Relaxed structures from a DFT study of the step N-H* + SiCl4 → N-SiCl3* + HCl on β-Si3N4(0001) with 6.0 NH2 and 6.0 NH per nm²

They can include metastable forms, forms that only their symmetry keeps from distorting, and reference structures, such as a clean host or a free molecule. Many lattices were held, and may come from another functional. Learned potentials proposed many of the starting structures, and made any amorphous part.

A slab (3 Cl, 44 H, 69 N and 46 Si atoms), relaxed in r2SCAN+rVV10 with the first 60 atoms held:
162
Lattice="13.1581 0 0 -6.5791 11.3953 0 0 0 21" pbc="T T F"
H 10.907 0.976 4.75
H 6.859 1.361 4.75
H 1.971 1.461 4.75
H 4.328 4.775 4.75
H 0.28 5.159 4.75
H 8.55 5.26 4.75
H -2.251 8.573 4.75
H 6.859 8.958 4.75
H 1.971 9.058 4.75
H 4.546 1.866 5.11
H -0.657 2.727 5.11
H 9.269 3.005 5.109
H -2.033 5.664 5.11
H 5.922 6.525 5.11
H 2.689 6.803 5.109
H 4.546 9.463 5.11
H -0.657 10.323 5.11
H -3.89 10.602 5.109
N 8.772 0 5.947
Si 10.487 0.212 5.947
Si 7.731 1.379 5.947
Si 1.52 2.207 5.947
N -0.203 2.392 5.947
N 4.609 2.426 5.947
N 8.752 2.779 5.947
N 2.193 3.798 5.947
Si 3.908 4.011 5.947
Si 1.152 5.177 5.947
Si 8.099 6.006 5.947
N -1.97 6.225 5.947
N 6.376 6.191 5.947
N 2.173 6.577 5.947
N -4.386 7.597 5.947
Si -2.672 7.809 5.947
Si 7.731 8.975 5.947
Si 1.52 9.804 5.947
N -0.203 9.989 5.947
N 4.609 10.023 5.947
N -4.406 10.375 5.947
N 4.386 0 7.399
N 10.985 1.02 7.399
N 1.97 1.372 7.399
N 6.783 1.406 7.399
Si 5.059 1.591 7.399
Si -1.152 2.42 7.399
Si 9.251 3.586 7.399
N -2.193 3.799 7.399
N 4.406 4.818 7.399
N 0.203 5.205 7.399
N 8.549 5.171 7.399
Si -1.52 5.389 7.399
Si 5.427 6.218 7.399
Si 2.672 7.384 7.399
N 4.386 7.597 7.399
N -2.173 8.617 7.399
N 1.97 8.969 7.399
N 6.782 9.003 7.399
Si 5.059 9.188 7.399
Si -1.152 10.017 7.399
Si -3.908 11.183 7.399
N -0.22 2.391 8.844
N 4.619 2.414 8.844
N 8.761 2.791 8.843
N -1.961 6.212 8.843
N 6.361 6.19 8.843
N 2.183 6.589 8.843
N -0.22 9.988 8.845
N 4.616 10.009 8.846
N -4.4 10.39 8.844
Si 10.492 0.201 8.853
Si 7.738 1.391 8.853
Si 1.505 2.208 8.852
N 2.193 3.799 8.88
Si 3.914 3.998 8.85
Si 1.158 5.188 8.851
Si 8.087 6.007 8.852
N -4.386 7.598 8.88
Si -2.665 7.798 8.853
Si 7.739 8.988 8.852
Si 1.503 9.803 8.851
N 2.192 11.392 8.886
N 10.986 1.002 10.307
N 1.952 1.378 10.305
N 6.798 1.419 10.307
Si 5.078 1.587 10.306
Si -1.164 2.408 10.306
Si 9.247 3.602 10.305
N 4.41 4.803 10.303
N 0.216 5.226 10.305
N 8.532 5.175 10.304
Si -1.506 5.387 10.306
Si 5.421 6.204 10.305
Si 2.676 7.397 10.297
N -2.167 8.6 10.306
N 1.944 8.966 10.311
N 6.796 9.017 10.306
Si 5.079 9.187 10.306
Si -1.169 10.008 10.304
Si -3.915 11.2 10.306
N 4.383 0.003 10.394
N -2.192 3.799 10.396
N 4.391 7.598 10.399
N -0.153 2.427 11.682
N 4.567 2.453 11.685
N 8.755 2.724 11.684
N 6.425 6.217 11.685
N -2.019 6.254 11.685
N 2.202 6.509 11.692
N -0.164 10.036 11.685
N 4.558 10.057 11.684
N -4.409 10.326 11.687
Si 10.476 0.238 11.778
Si 7.718 1.371 11.779
Si 1.539 2.209 11.769
Si 3.902 4.02 11.765
Si 1.141 5.152 11.767
Si 8.121 6.007 11.77
Si -2.681 7.827 11.773
Si 7.724 8.961 11.772
Si 1.523 9.824 11.759
N 2.197 3.799 11.926
N -4.386 7.598 11.931
N 8.769 -0.001 11.956
H 3.013 6.355 12.302
H 4.161 1.82 12.376
H 9.507 2.685 12.372
H -0.497 3.098 12.371
H -2.43 5.62 12.371
H 6.084 6.895 12.367
H 4.243 9.424 12.414
H -3.654 10.286 12.373
H -0.509 10.712 12.368
H 1.889 7.846 12.819
N 1.964 8.84 13.124
N 10.916 1.159 13.164
N 6.717 1.31 13.174
N 2.1 1.383 13.177
N 4.33 4.944 13.159
N 0.14 5.099 13.168
N 8.681 5.177 13.174
N -2.244 8.729 13.176
N 6.723 8.889 13.178
H 1.787 0.434 13.324
H 11.896 1.368 13.292
H 6.06 2.059 13.335
H 8.372 4.227 13.325
H 5.305 5.158 13.312
H -0.525 5.852 13.286
H -1.27 8.947 13.332
H 6.092 9.656 13.363
H 10.494 0.838 14.026
H 7.158 0.996 14.027
H 2.053 1.925 14.029
H 3.86 4.69 14.017
H 0.651 4.941 14.028
H 8.656 5.717 14.029
H -2.694 8.434 14.033
H 7.201 8.604 14.022
Si 2.047 9.023 14.771
Cl 3.763 9.94 15.428
Cl 0.511 10.122 15.569
Cl 2.009 7.182 15.662

A slab (3 Cl, 44 H, 69 N and 46 Si atoms), relaxed in rev-vdW-DF2 with the first 60 atoms held:
162
Lattice="13.1581 0 0 -6.5791 11.3953 0 0 0 21" pbc="T T F"
H 10.907 0.976 4.75
H 6.859 1.361 4.75
H 1.971 1.461 4.75
H 4.328 4.775 4.75
H 0.28 5.159 4.75
H 8.55 5.26 4.75
H -2.251 8.573 4.75
H 6.859 8.958 4.75
H 1.971 9.058 4.75
H 4.546 1.866 5.11
H -0.657 2.727 5.11
H 9.269 3.005 5.109
H -2.033 5.664 5.11
H 5.922 6.525 5.11
H 2.689 6.803 5.109
H 4.546 9.463 5.11
H -0.657 10.323 5.11
H -3.89 10.602 5.109
N 8.772 0 5.947
Si 10.487 0.212 5.947
Si 7.731 1.379 5.947
Si 1.52 2.207 5.947
N -0.203 2.392 5.947
N 4.609 2.426 5.947
N 8.752 2.779 5.947
N 2.193 3.798 5.947
Si 3.908 4.011 5.947
Si 1.152 5.177 5.947
Si 8.099 6.006 5.947
N -1.97 6.225 5.947
N 6.376 6.191 5.947
N 2.173 6.577 5.947
N -4.386 7.597 5.947
Si -2.672 7.809 5.947
Si 7.731 8.975 5.947
Si 1.52 9.804 5.947
N -0.203 9.989 5.947
N 4.609 10.023 5.947
N -4.406 10.375 5.947
N 4.386 0 7.399
N 10.985 1.02 7.399
N 1.97 1.372 7.399
N 6.783 1.406 7.399
Si 5.059 1.591 7.399
Si -1.152 2.42 7.399
Si 9.251 3.586 7.399
N -2.193 3.799 7.399
N 4.406 4.818 7.399
N 0.203 5.205 7.399
N 8.549 5.171 7.399
Si -1.52 5.389 7.399
Si 5.427 6.218 7.399
Si 2.672 7.384 7.399
N 4.386 7.597 7.399
N -2.173 8.617 7.399
N 1.97 8.969 7.399
N 6.782 9.003 7.399
Si 5.059 9.188 7.399
Si -1.152 10.017 7.399
Si -3.908 11.183 7.399
Si 10.495 0.208 8.869
Si 7.731 1.389 8.869
Si 1.51 2.202 8.868
N -0.219 2.393 8.856
N 4.617 2.413 8.856
N 8.762 2.79 8.856
N 2.193 3.799 8.898
Si 3.917 4.004 8.866
Si 1.151 5.187 8.867
Si 8.091 6.001 8.868
N -1.963 6.212 8.856
N 6.362 6.193 8.855
N 2.184 6.588 8.855
N -4.386 7.598 8.898
Si -2.662 7.805 8.869
Si 7.732 8.986 8.868
Si 1.508 9.797 8.868
N -0.219 9.989 8.857
N 4.614 10.009 8.857
N -4.398 10.389 8.856
N 2.192 11.392 8.905
N 10.993 1 10.336
N 1.947 1.374 10.334
N 6.797 1.425 10.336
Si 5.071 1.593 10.331
Si -1.155 2.411 10.332
Si 9.244 3.593 10.331
N 4.416 4.801 10.332
N 0.215 5.233 10.334
N 8.528 5.171 10.333
Si -1.514 5.394 10.332
Si 5.43 6.208 10.33
Si 2.674 7.388 10.323
N -2.162 8.598 10.336
N 1.938 8.962 10.342
N 6.795 9.024 10.335
Si 5.072 9.194 10.331
Si -1.16 10.011 10.33
Si -3.917 11.191 10.332
N 4.383 0.003 10.416
N -2.192 3.8 10.418
N 4.391 7.598 10.421
N -0.158 2.433 11.73
N 4.566 2.445 11.733
N 8.761 2.728 11.732
N -2.021 6.247 11.733
N 6.42 6.221 11.733
N 2.21 6.51 11.741
N -0.17 10.041 11.733
N 4.555 10.051 11.731
N -4.403 10.328 11.736
Si 10.481 0.244 11.822
Si 7.71 1.374 11.823
Si 1.541 2.201 11.813
Si 3.908 4.025 11.809
Si 1.133 5.154 11.811
Si 8.122 5.999 11.813
Si -2.677 7.833 11.817
Si 7.716 8.964 11.815
Si 1.525 9.819 11.803
N 8.769 0.001 12.004
N 2.198 3.799 11.974
N -4.387 7.599 11.979
H 3.039 6.339 12.343
H 4.13 1.804 12.414
H 9.536 2.665 12.412
H -0.492 3.135 12.409
H -2.466 5.605 12.408
H 6.086 6.93 12.405
H 4.205 9.403 12.445
H -3.624 10.264 12.411
H -0.507 10.75 12.404
H 1.914 7.826 12.865
N 10.915 1.18 13.216
N 6.698 1.297 13.225
N 2.121 1.373 13.228
N 4.329 4.966 13.209
N 0.122 5.089 13.219
N 8.702 5.167 13.225
N -2.248 8.754 13.226
N 1.979 8.831 13.177
N 6.703 8.876 13.229
H 11.902 1.409 13.332
H -0.568 5.835 13.322
H 1.819 0.409 13.367
H 6.024 2.044 13.384
H 8.402 4.203 13.367
H 5.312 5.193 13.358
H -1.267 8.989 13.375
H 6.057 9.645 13.409
H 10.505 0.838 14.086
H 7.149 0.986 14.086
H 2.056 1.918 14.089
H 3.861 4.698 14.076
H 0.641 4.952 14.089
H 8.655 5.71 14.089
H -2.69 8.441 14.092
H 7.197 8.607 14.08
Si 2.042 9.018 14.837
Cl 3.748 9.967 15.521
Cl 0.472 10.099 15.636
Cl 2.026 7.162 15.734

A slab (3 Cl, 44 H, 69 N and 46 Si atoms), relaxed in PBEsol with the first 60 atoms held:
162
Lattice="13.1581 0 0 -6.5791 11.3953 0 0 0 21" pbc="T T F"
H 10.907 0.976 4.75
H 6.859 1.361 4.75
H 1.971 1.461 4.75
H 4.328 4.775 4.75
H 0.28 5.159 4.75
H 8.55 5.26 4.75
H -2.251 8.573 4.75
H 6.859 8.958 4.75
H 1.971 9.058 4.75
H 4.546 1.866 5.11
H -0.657 2.727 5.11
H 9.269 3.005 5.109
H -2.033 5.664 5.11
H 5.922 6.525 5.11
H 2.689 6.803 5.109
H 4.546 9.463 5.11
H -0.657 10.323 5.11
H -3.89 10.602 5.109
N 8.772 0 5.947
Si 10.487 0.212 5.947
Si 7.731 1.379 5.947
Si 1.52 2.207 5.947
N -0.203 2.392 5.947
N 4.609 2.426 5.947
N 8.752 2.779 5.947
N 2.193 3.798 5.947
Si 3.908 4.011 5.947
Si 1.152 5.177 5.947
Si 8.099 6.006 5.947
N -1.97 6.225 5.947
N 6.376 6.191 5.947
N 2.173 6.577 5.947
N -4.386 7.597 5.947
Si -2.672 7.809 5.947
Si 7.731 8.975 5.947
Si 1.52 9.804 5.947
N -0.203 9.989 5.947
N 4.609 10.023 5.947
N -4.406 10.375 5.947
N 4.386 0 7.399
N 10.985 1.02 7.399
N 1.97 1.372 7.399
N 6.783 1.406 7.399
Si 5.059 1.591 7.399
Si -1.152 2.42 7.399
Si 9.251 3.586 7.399
N -2.193 3.799 7.399
N 4.406 4.818 7.399
N 0.203 5.205 7.399
N 8.549 5.171 7.399
Si -1.52 5.389 7.399
Si 5.427 6.218 7.399
Si 2.672 7.384 7.399
N 4.386 7.597 7.399
N -2.173 8.617 7.399
N 1.97 8.969 7.399
N 6.782 9.003 7.399
Si 5.059 9.188 7.399
Si -1.152 10.017 7.399
Si -3.908 11.183 7.399
N 8.764 2.786 8.85
N -1.967 6.213 8.85
N 6.365 6.195 8.849
Si 10.494 0.209 8.862
Si 7.731 1.388 8.863
Si 1.51 2.203 8.861
N -0.217 2.397 8.851
N 4.613 2.415 8.851
N 2.192 3.799 8.897
Si 3.915 4.005 8.86
Si 1.15 5.185 8.861
Si 8.092 6.001 8.861
N 2.185 6.584 8.851
N -4.386 7.597 8.898
Si -2.663 7.805 8.861
Si 7.733 8.985 8.861
Si 1.509 9.798 8.862
N -0.216 9.992 8.851
N 4.61 10.01 8.85
N -4.397 10.385 8.851
N 2.192 11.393 8.904
N 11.003 1.002 10.323
N 1.945 1.367 10.321
N 6.789 1.431 10.321
Si 5.064 1.595 10.324
Si -1.151 2.417 10.325
Si 9.247 3.585 10.324
N 4.422 4.806 10.317
N 0.208 5.24 10.322
N 8.525 5.161 10.319
Si -1.521 5.395 10.324
Si 5.434 6.214 10.321
Si 2.677 7.384 10.315
N -2.155 8.602 10.32
N 1.939 8.954 10.329
N 6.788 9.03 10.32
Si 5.066 9.193 10.319
Si -1.157 10.017 10.321
Si -3.914 11.186 10.324
N 4.382 0.003 10.408
N -2.193 3.799 10.411
N 4.391 7.599 10.411
N 4.546 2.444 11.723
N -0.154 2.452 11.723
N 8.774 2.709 11.723
N -2.042 6.242 11.723
N 6.424 6.241 11.723
N 2.213 6.516 11.739
N 4.539 10.044 11.718
N -0.167 10.054 11.722
N -4.39 10.315 11.726
Si 10.475 0.242 11.797
Si 7.71 1.363 11.798
Si 1.546 2.211 11.788
Si 3.903 4.031 11.784
Si 1.133 5.159 11.791
Si 8.125 6.003 11.788
Si -2.682 7.836 11.791
Si 7.716 8.96 11.79
Si 1.526 9.815 11.784
N 2.196 3.807 11.956
N -4.388 7.599 11.963
N 2.189 11.391 11.984
H 3.058 6.29 12.316
H 4.023 1.812 12.363
H 9.582 2.572 12.365
H -0.441 3.22 12.363
H -2.573 5.609 12.356
H 6.139 7.018 12.353
H 4.103 9.395 12.389
H -3.577 10.172 12.36
H -0.455 10.831 12.352
H 1.953 7.809 12.81
N 4.33 5.008 13.146
N 1.998 8.824 13.142
H 1.919 0.362 13.21
N 10.915 1.204 13.161
N 6.665 1.266 13.163
N 2.156 1.358 13.164
H 11.896 1.501 13.19
H 5.929 1.97 13.247
H 8.496 4.15 13.213
N 0.088 5.082 13.163
N 8.733 5.145 13.162
H 5.309 5.303 13.205
H -0.666 5.777 13.167
N -2.251 8.792 13.166
N 6.674 8.858 13.171
H -1.275 9.093 13.234
H 5.969 9.592 13.276
H 3.938 4.731 14.046
H 10.589 0.841 14.059
H 7.084 0.999 14.055
H 2.037 1.832 14.061
H 0.565 5.033 14.066
H 8.634 5.62 14.06
H -2.616 8.466 14.061
H 7.15 8.66 14.052
Si 2.03 9.033 14.798
Cl 3.698 10.024 15.492
Cl 0.44 10.091 15.565
Cl 2.039 7.205 15.729
